Computed values

HSE06 predicts that Ni on Ga's site in β-Ga2O3 in C2/m (charge -1, spin 1, on the Ga site with 6 O at a mean 2.00 Å, about Cs symmetry, nucleus: O with 3 Ga at 1.84 to 2.03 Å and 1 Ni at 2.06 Å, 2.06 Å from the atom with the most spin) has a net p spin on the atom (in its PAW sphere) of 0.033 electrons.

HSE06 gives a Fe_Si center in low quartz (silica) (charge 0, spin 2, about C2 symmetry, nucleus: O with 1 Si at 1.62 Å and 1 Fe at 1.74 Å, 1.74 Å from the atom with the most spin, mean of 2 alike) a net p spin on the atom (in its PAW sphere) of 0.072 electrons.

HSE06 predicts that a Mn_Ga center in InGaZnO4 (IGZO) in P2/m (Ga and Zn ordered in rows, charge 0, spin 2, about Cs symmetry, nucleus: O with 2 Zn at 1.96 Å, 1 Mn at 1.97 Å and 1 Ga at 2.08 Å, 1.97 Å from the atom with the most spin) has a net p spin on the atom (in its PAW sphere) of 0.039 electrons.

HSE06 gives V_O–V_O in sapphire (alumina) (charge -1, spin 1/2, about Ci symmetry, nucleus: O with 4 Al at 1.84 to 1.99 Å, 3.97 Å from the atom with the most spin, mean of 2 alike) a net p spin on the atom (in its PAW sphere) of 0.013 electrons.

HSE06 predicts that a Mg_Si center in β-silicon nitride in P6_3/m (charge -1, spin 1/2, about Cs symmetry, nucleus: N with 2 Si at 1.74 Å and 1 Mg at 2.01 Å, with the most spin) has a net p spin on the atom (in its PAW sphere) of 0.488 electrons.

HSE06 gives a Cu_Ti center in rutile titanium dioxide in P4_2/mnm (charge +2, spin 5/2, about C1 symmetry, nucleus: O with 2 Ti at 1.89 to 1.99 Å and 1 Cu at 1.96 Å, 1.96 Å from the atom with the most spin, mean of 2 alike) (remark: a lower, rearranged state exists) a net p spin on the atom (in its PAW sphere) of 0.144 electrons.

HSE06 predicts that a Ru_Hf center in monoclinic hafnium oxide (charge -1, spin 1/2, about C1 symmetry, nucleus: O with 3 Hf at 2.12 to 2.24 Å and 1 Ru at 2.18 Å, 2.18 Å from the atom with the most spin) has a net p spin on the atom (in its PAW sphere) of 0.011 electrons.

HSE06 gives Zn on In's site in bixbyite In2O3 in Ia-3 (charge +1, spin 1, on the In site with 6 O at a mean 2.19 Å, about C2 symmetry, nucleus: O with 3 In at 2.16 to 2.27 Å, with the most spin, mean of 2 alike) (remark: a lower, rearranged state exists) a net p spin on the atom (in its PAW sphere) of 0.656 electrons.

HSE06 gives a B_Ge center in alpha-quartz germanium dioxide (charge +1, spin 1, about C1 symmetry, nucleus: O with 1 B at 1.48 Å and 1 Ge at 1.83 Å, 2.4 Å from the atom with the most spin) (remark: a lower, rearranged state exists) a net p spin on the atom (in its PAW sphere) of 0.472 electrons.

HSE06 gives F_O–V_Si in sinoite (disilicon dinitride oxide) (charge -1, spin 1, about C1 symmetry, nucleus: N with 2 Si at 1.68 to 1.69 Å, with the most spin) a net p spin on the atom (in its PAW sphere) of 0.513 electrons.

HSE06 predicts that a La_Zr center in ordered Hf0.5Zr0.5O2 in Pc (polar orthorhombic phase, Hf and Zr in alternate (001) planes, charge +1, spin 1, about C1 symmetry, nucleus: O with 1 Zr at 2.02 Å, 1 Hf at 2.13 Å, 1 O at 2.31 Å and 1 La at 2.51 Å, 2.31 Å from the atom with the most spin) (remark: a lower, rearranged state exists; the defect's images may have set the spin's place) has a net p spin on the atom (in its PAW sphere) of 0.303 electrons.

HSE06 predicts that V_Ga–V_N in GaN (gallium nitride) (charge +3, spin 3/2, about Cs symmetry, nucleus: N with 3 Ga at 1.93 to 1.94 Å, with the most spin, mean of 3 alike) (remark: a state with opposed spins is lower; the ground state is unsure) has a net p spin on the atom (in its PAW sphere) of 0.547 electrons.